Computed values

crystal, symmetry, case, method, remark, result
"Nb(CH₃O)₅ + NH₂ → Nb(CH₃O)₄(HCHO) + NH₃ (abstraction, gas phase)", -, -, ωB97M-V//ωB97X-D3(BJ), this method missed its lab check on transition metals' reaction enthalpies, "enthalpy of reaction at 298 K -60.5 kJ mol⁻¹; reaction Gibbs free energy (T = 100 °C, p = 1 bar) -63.2 kJ mol⁻¹; reaction Gibbs free energy (T = 200 °C, p = 1 bar) -64.0 kJ mol⁻¹; reaction Gibbs free energy (T = 300 °C, p = 1 bar) -65.0 kJ mol⁻¹; reaction Gibbs free energy (T = 400 °C, p = 1 bar) -65.9 kJ mol⁻¹"
product complex of the gas-phase protolysis MnCp2 + CH3C(O)OH → Mn(CH3C(O)O)Cp + CpH, -, sextet, PW6B95-D3(BJ)//ωB97X-D3(BJ), not checked against measurements; a ground state's spin is unsure, 298 K enthalpy referenced to the isolated reactants -67.4 kJ mol⁻¹
amorphous oxide of Ga and Zn in the atomic ratio 2:1, -, "O atom (bonded to 3 Ga at 1.79 to 2.02 Å), non-defective cell, melt-quench realization 6", r2SCAN with semicore states, such values missed their lab check; a learned potential made the glass, C_Q(¹⁷O) 5.20 MHz
cubic O₃Y₂, #206, "pair made of an oxygen monovacancy and germanium on the yttrium site (V_O–Ge_Y), charge 0, spin 1/2, on the Y site with 6 O at a mean 2.28 Å, about C1 symmetry, nucleus: Y with 5 O at 2.21 to 2.30 Å, 3.79 Å from the atom with the most spin", PBEsol on HSE06 geometries, this charge is never the stable one; the isotropic part lacks core polarization, ⁸⁹Y isotropic hyperfine coupling constant -56.0 MHz; anisotropic ⁸⁹Y hyperfine parameter b (A∥ = a + 2b) -4.85 MHz
beta-Si3N4, P63/m, "Os on Si's site, charge +1, spin 1/2, about Cs symmetry, nucleus: Si with 4 N at 1.71 to 1.73 Å, 3.02 Å from the atom with the most spin, mean of 2 alike", HSE06, the isotropic part lacks core polarization, ²⁹Si a_iso 4.43 MHz; axial component b of the ²⁹Si hyperfine tensor (A∥ = a + 2b) -0.60 MHz
amorphous phase of In-Ga-Zn-O with 1:4:1 cation stoichiometry, -, "Zn atom (bonded to 4 O; 2.76 Å from the defect) at an O vacancy (charge 0; the missing O was bonded to 3 Ga; nearest metals Ga at 2.2 Å, Ga at 2.3 Å, Ga at 2.3 Å, Zn at 2.8 Å and Ga at 3.1 Å)", r2SCAN, such values missed their lab check; a learned potential made the glass; includes a lasting rearrangement of the glass, ⁶⁷Zn NMR quadrupolar coupling parameter C_Q 21.1 MHz; electric-field-gradient (EFG) asymmetry η 0.56
ordered Mg₀.₁₂₅Zn₀.₈₇₅Se, #216, "hafnium on the zinc site (Hf_Zn), alloy with ordered site occupancy, 4b crystallographic site with 4 adjacent selenium atoms, 2.47 Å away on average", r2SCAN, -, "nearest-neighbour distance d_NN of Hf (neighbour: Se), charge +2 2.52 Å; Hf dopant offset from the lattice site at q = +2 0.03 Å; nearest-neighbour distance d_NN of Hf (neighbour: Se), charge +1 2.57 Å; Hf dopant offset from the lattice site at q = +1 0.01 Å"
α-cristobalite SiO₂(101) surface with 4.9 single silanol groups per nm², -, "band of the O-H stretch of hydrogen-bonded OH bonded to Si (one mode per cell) at the reacting site after the step O-SiMe3* + WF6 → O-WF5* + SiMe3F (earlier: SiMe3(NMe2) binds at O-H and loses NMe2 as HNMe2), cell area 1.6 nm²", r2SCAN+rVV10, not checked against measurements; the product may have lower forms, "infrared intensity I_⊥ (per cell, field perpendicular to the surface plane) 48 km/mol"
amorphous InGaZnO₄ slab bearing 6.9 OH per square nanometer of surface, -, "band of the antisymmetric Mo-O stretch of O bonded to Ga and Mo (mixed with the Ga-O stretch of O bonded to Ga and Mo; one mode per cell) at the reacting site after the step O-H* + O-MoO2Cl* → (O)2MoO2* + HCl (earlier: MoO2Cl2 binds at O-H and loses Cl as HCl), cell area 1.2 nm²", r2SCAN+rVV10, "such values missed their lab check in r2SCAN+rVV10; one small patch, and a learned potential made the glass; the product may have lower forms", vibrational frequency in the harmonic approximation 761 cm-1; harmonic wavenumber with deuterium substituted for hydrogen 760 cm-1
interstitial hydrogen in amorphous indium hafnium zinc oxide (In:Hf:Zn = 3:1:2), -, "Fermi level at the conduction band edge, relative to ½H₂", r2SCAN, a learned potential made the glass; not checked against measurements, standard deviation of the defect formation energy across sites (q = +1) 0.27 eV; site-to-site spread (1σ) in the formation energy of the -1 state with only the hydride counted for the -1 state 0.32 eV
oxygen interstitial near the interface between orthorhombic Hf₀.₅Zr₀.₅O₂(100) and amorphous SiO₂, -, "0.5 Å deep in a-SiO₂ from interface 2, 1 O + 1 Zr bonded in charge state 0, 1 Hf + 1 Si + 1 Zr bonded in charge state -2", TASK, one site in one model; shallow levels aren't counted, stable charge q for E_F at the VBM of orthorhombic Hf₀.₅Zr₀.₅O₂ 0.00 e; most stable charge state for E_F at the conduction band minimum of orthorhombic Hf₀.₅Zr₀.₅O₂ -2 e
amorphous In-Ga-Zn oxide (In:Ga:Zn = 5:1:3), -, "O atom (bonded to 3 In; 2.87 Å from the defect) at interstitial H (charge -1; as H on metal; nearest metals In at 1.8 Å, In at 1.9 Å, Zn at 2.7 Å, Zn at 3.4 Å and In at 3.4 Å)", LAK on r2SCAN geometries, such values missed their lab check; a learned potential made the glass; usually not the lowest form at this charge; includes a lasting rearrangement of the glass, C_Q(¹⁷O) 3.55 MHz
Ge(111) with one H on each top Ge atom, -, "etch step (*Ge)SiBr3 + Br(g) → *Ge• + SiBr4(g) (Br• breaking the last Si-Ge back bond, from the Si side), 1.25 nm² surface cell", HSE06-D3(BJ)//r2SCAN+rVV10 with a ωB97M-V cluster correction, "not checked against measurements; its electronic state is in doubt; the gas has taken charge in one state, which semilocal DFT tends to put too low; without the halogen atom's spin-orbit coupling", energy of adsorption before the reaction step (negative if bound) -0.20 eV
GaN, -, "pair made of silicon on the gallium site and cadmium on the gallium site (Si_Ga–Cd_Ga), charge +1, spin 1/2, about C1 symmetry, nucleus: Ga with 4 N at 1.93 to 1.95 Å, 1.95 Å from the atom with the most spin, the higher in isotropic coupling's size of 2 such", r2SCAN on HSE06 geometries, -, ⁶⁹Ga quadrupole coupling constant 10.8 MHz; Voronoi spin population of the atom -0.005 electrons
"three-reactant thermal ALD of rhodium on the Rh(111) facet, with a [RhCl(CO)₂]2 dose, then a NH₃ dose, then a H₂ dose", -, "doses: 10 Pa for 2 s then 100 Pa for 10 s then 100 Pa for 10 s, with 5 s purges", a mean-field microkinetic model on RPBE//rev-vdW-DF2 (worse than guessing on published processes), "this model missed its lab check; the model has no sink for the precursor's carbon, so any that stays limits growth; self-limited growth", net Rh loading per cycle at T = 100 °C 1.9 atoms/nm²
interstitial O near the Al₂O₃/Al₀.₂₅Ga₀.₇₅N(0001) interface, -, "0.9 Å into the amorphous Al2O3 from interface 1, the Ga face, (0001), of Al0.25Ga0.75N against Al2O3, bonded to 3 Al at charge +1, bonded to 3 Al at charge -2", HISS, one site in one model; the defect moves or rebonds away from this site; its depth differs with its charge; the same calculation in HSE06 missed its lab check, defect transition level (+1/0) above E_V of Al₀.₂₅Ga₀.₇₅N 1.15 eV
"Si dangling bond with mixed back-bonding (two O, one Si) near SiO₂-covered Si(110)", -, "1.4 Å into the amorphous SiO2 from interface 1, total charge 0, reaction: Si-Cl + H2O → Si-OH + HCl", HISS, one path at one site in one model; a higher saddle may be missing; not checked against measurements, forward activation energy 1.21 eV; backward barrier 1.22 eV
"Si-N bond breaking by H2O (NH₃-assisted, aqueous, Si3N4 cluster model Si(NH₂)₂(OH)-NH₂)", -, "3 additional explicit water molecules, 1 M etchant, direct pathway without adduct formation", LC-ωPBE-D3(BJ)/SMD//B3LYP-D4, this method missed its lab check; the change with temperature is unreliable; ωB97M-V's Si-N barriers are far below those from measured etch rates, "log₁₀(k_TST/s⁻¹) per bond (80 °C, [etchant] = 1 M) 2.8"
the gas-phase dissociative electron attachment e⁻ + Cu(acac)(NH3) → Cu(NH3)⁻ (as loosely held pieces) + acac, -, acac: acetylacetonato, B2GP-PLYP-D3(BJ)//ωB97X-D3(BJ), not checked against measurements, reaction threshold energy from thermochemistry at 0 K 3.47 eV
monoclinic HfO2, P21/c, "Ba on Hf's site next to F on O's site, on the O site with 3 Hf neighbours at a mean 2.08 Å, net spin 1 μB at charge 0 and 0 μB at charge -1", HISS, one charge is never the lowest (negative U), mass-weighted displacement ΔQ between charge states 0 and -1 4.95 amu^½ Å; maximum atomic displacement between charge states 0 and -1 0.30 Å
Zn(C2H5)2 adsorbed on Ir(111) precovered with 2.5 Me-amd per nm², -, "1.61 nm² cell, Me-amd: N,N'-dimethylacetamidinate", RPBE//rev-vdW-DF2, the same calculation in rev-vdW-DF2 missed its lab check on clean surfaces; an adsorbed state may be short-lived; it may split as it lands; the clean surface's cell may differ in width, coverage-induced change in adsorption energy from the clean surface (positive if weaker) 1.07 eV
gas-phase abstraction process Al(CH₃CH(CH₃)O)(CH₃)₂ + Cl → Al(CH₃C(CH₃)O)(CH₃)₂ + HCl, -, -, r2SCAN-D4//ωB97X-D3(BJ), -, enthalpy of reaction at 298 K -65.2 kJ mol⁻¹
monoclinic Ga₂O₃, -, "native oxygen interstitial (Oᵢ), spin-polarized, total moment 1 μB at charge state +1 and 0 μB at charge state 0", DD-r2SCAN + one-dimensional multiphonon theory with HSE06 coupling, "other routes probably dominate; depends on where the coupling is taken; such values missed their lab check badly, and real capture can be far faster", "direct multiphonon electron capture cross-section at 300 K, charge state +1 3.8e-18 cm²"
gaseous CH3CH2NCH2, -, 10 Pa diluted in 100 Pa N₂, unimolecular rate theory on ωB97M-V//PBE0-D3(BJ), this method missed its lab check on main-group rates; faster routes may be missing, log10 of the upper-bound overall first-order rate of one-step unimolecular decomposition in s⁻¹ at 100 °C -23.1; log10 of the upper-bound overall first-order rate of one-step unimolecular decomposition in s⁻¹ at 200 °C -14.3; log10 of the upper-bound overall first-order rate of one-step unimolecular decomposition in s⁻¹ at 300 °C -8.7; log10 of the upper-bound overall first-order rate of one-step unimolecular decomposition in s⁻¹ at 400 °C -4.9; temperature at which the maximum estimate of the total one-step unimolecular dissociation rate reaches 0.01 s⁻¹ 510 °C